Computed values

formula  case  method  remark  ⁶⁷Zn quadrupolar coupling constant C_Q [MHz]
reduced-density amorphous InGaZnO4 (ρ = 5.53 g cm⁻³)  Zn atom (bonded to 4 O; 3.71 Å from the defect) at interstitial H (charge +1; as a hydroxyl; nearest metals Ga at 2.4 Å, Ga at 2.6 Å, Zn at 2.6 Å, Zn at 2.9 Å and Ga at 3.0 Å)  LAK on r2SCAN geometries  such values missed their lab check; a learned potential made the glass; the sign means little, as η is near 1  35.7